Simulation summary

According to DFT-LDA, ordered InAs0.25P0.75 in Pm-3m, No. 221 has a heat of formation of -0.04 eV atom⁻¹.
According to PET-OMAD-S (machine-learned potential), PTeSe in C2/m, No. 12 has a heat of formation of 0.04 eV atom⁻¹.